Simulation summary

the reaction HCHO* → HCO* + H* on Ir(111) precovered with 1.9 (EtCp) per nm², 1.61 nm² cell
functional: RPBE//rev-vdW-DF2
remark: the saddle is mainly another motion than the bond's breaking
forward barrier E<sub>a</sub>,fwd, referenced to the adsorbed reactant: 0.20 eV
reverse activation barrier from the separately adsorbed products: 1.20 eV